Simulation summary

1. a-HfO2 surface covered with fluorine at 6.7 atoms/nm², reaction Mo(CO)6 → Mo(CO)5* + CO, A = 1.19 nm², P = 10 Pa: transition-state theory on r2SCAN+rVV10 (remark: this method missed its lab check on sticking probabilities; includes a rearrangement of the surface; one patch of a glass that a learned potential made; the slab has a lower form) log10 of the net rate per site in s⁻¹, ignoring competing reactions (150 °C) -6.5, log10 of the net rate per site in s⁻¹, ignoring competing reactions (250 °C) -5.4, log10 of the net rate per site in s⁻¹, ignoring competing reactions (350 °C) -4.7, log10 of the net rate per site in s⁻¹, ignoring competing reactions (450 °C) -4.1